| formula | symmetry | method | share of the lattice thermal conductivity that is tunnelling between modes at 300 K by the Boltzmann equation in r2SCAN [%] | ratio of the best direction's lattice thermal conductivity to the worst's at 300 K by the Boltzmann equation in r2SCAN | lattice thermal conductivity in its worst direction at 300 K by the Boltzmann equation in r2SCAN [W/(m K)] | mean width of the phonons, as a share of their frequency, at 300 K by the Boltzmann equation in r2SCAN [%] | mean lattice thermal conductivity at 300 K by the Boltzmann equation in r2SCAN [W/(m K)] |
|---|---|---|---|---|---|---|---|
| AgMgGaTe3 | Cm | Boltzmann equation in r²SCAN+rVV10 | 3.11 | 1.50 | 1.68 | 2.65 | 1.98 |